Task: estimate the r²SCAN+rVV10 result for the PbTi₃O₇ (101) (P2₁/m)/RbYS₂ (112̄0) (R3̄m) interface.
Answer: W_sep 0.829 J/m^2, shortest interatomic distance across the interface 2.24 Å and dipole-induced potential shift at the interface 0.670 eV

Task: estimate the r²SCAN+rVV10 with HSE06 band edges result for AlN (112̄0) (P6₃mc) on a ZnSnF₆ (011̄2) (R3̄) substrate.
Answer: ΔEv (AlN relative to ZnSnF₆) 2.16 eV and ΔEc (AlN relative to ZnSnF₆) 1.47 eV

Q: What does r²SCAN+rVV10 give for P63/mmc Ta2AlC(0001) on I-43d Y2C3(100)?
A: The W_sep is 3.28 J/m^2, the shortest interatomic distance across the interface is 2.08 Å and the Φ(Ta₂AlC) − Φ(Y₂C₃) is 1.44 eV.

Q: What does r2SCAN meta-GGA give for tetragonal Rh₂MoO₆ (space group #136)?
A: The B0 is 252 GPa.

Q: What does r²SCAN with HSE06 band edges give for a film of Fe₅Si₃ on SiGe (110)?
A: The n-SBH is 0.622 eV and the p-SBH is 0.412 eV.

Q: What does r²SCAN+rVV10 give for I4/mcm Mo5Si3(101) on Pnnm FeP2(010) (remark: this method failed a lab check: work of separation)?
A: The W_sep is 3.23 J/m^2.

Task: estimate the r2SCAN meta-GGA result for the (013) surface of orthorhombic LaPtGe₂ (space group #71).
Answer: workfunction 3.3 eV

Task: estimate the r²SCAN+rVV10 with HSE06 band edges result for MgTe (101̄0) (P6₃mc) on an Al₂O₃ (011̄2) (R3̄c) substrate.
Answer: ΔEv (MgTe relative to Al₂O₃) 3.23 eV and ΔEc (MgTe relative to Al₂O₃) -1.85 eV

Task: estimate the r2SCAN meta-GGA result for orthorhombic Nb₄V₂Si₅ (space group #72).
Answer: B0 204 GPa

Q: What does r²SCAN+rVV10 with HSE06 band edges give for Cu2WS4 on phosphorene?
A: The ΔEc (Cu₂WS₄ relative to phosphorene) is -0.0159 eV.

Q: What does r²SCAN+rVV10 give for the SrS (100) (Fm3̄m)/Si (100) (Fd3̄m) interface?
A: The W_sep is 0.706 J/m^2, the shortest interatomic distance across the interface is 2.28 Å and the dipole-induced potential shift at the interface is -2.15 eV.

Task: estimate the r²SCAN+rVV10 result for the CdS (100) (F4̄3m)/ZnGa₂O₄ (100) (Fd3̄m) interface, coincidence cell 2.
Answer: W_sep 2.01 J/m^2, shortest interatomic distance across the interface 2.26 Å and dipole-induced potential shift at the interface 0.325 eV

Task: estimate the r²SCAN with HSE06 band edges result for a film of YAs on GaSb (110) (remark: this method failed a lab check: a barrier's change between two contacts on one III–V crystal; this method failed a lab check: a barrier's change between two nitrides or other such compounds on Si or Ge).
Answer: n-SBH 0.427 eV and p-SBH 0.110 eV

Q: What does r²SCAN+rVV10 give for the AgInTe₂ (001) (I4̄2d)/Al₂O₃ (100) (C2/m) interface?
A: The W_sep is 0.169 J/m^2, the shortest interatomic distance across the interface is 3.25 Å and the dipole-induced potential shift at the interface is -0.00307 eV.

Task: estimate the r²SCAN+rVV10 result for the Nb (110) (Im3̄m)/CaCO₃ (0001) (R3̄c) interface.
Answer: shortest interatomic distance across the interface 2.10 Å and dipole-induced potential shift at the interface 3.18 eV

Q: What does r²SCAN+rVV10 with HSE06 band edges give for Mo₂N (001) (I4₁/amd)/BeS (100) (F4̄3m) (remark: this method failed a lab check: a barrier's change between two metals on one substrate)?
A: The n-SBH is 1.66 eV and the p-SBH is 2.41 eV.